Simulation summary

Sc2RhIn [P4/mmm], (103) surface by DFT-r2SCAN → surface energy σ 1.21 J m-2
trigonal Tm$_{3}$Mg$_{2}$Al [No. 164], (12$\bar{3}$2) surface by DFT-r2SCAN → surface energy σ 1.27 J m-2